First-principles data

r2SCAN predicts that orthorhombic NiRh₅Pt₆ (space group Immm, No. 71) has a site moments (Ni) of 1.09 μB.